SrTcO3 (space group Pnma), at 600 K by r2SCAN → lattice thermal conductivity 2.7 W/(m K), isotopically pure lattice thermal conductivity 2.7 W/(m K), lattice thermal conductivity in 100 nm grains 2.4 W/(m K), lattice thermal diffusivity 0.87 mm²/s, isochoric heat capacity 3.14 MJ/(m³ K), heat capacity weighted anharmonic linewidth percent of frequency 5.2
trigonal CuNiGaF6 (space group P-31c), at 300 kelvin by r²SCAN+U → cubic forces at classical thermal displacements percent of harmonic 21, four phonon percent of heat carrying phonons scattering 22, tunnelling percent of conductivity 22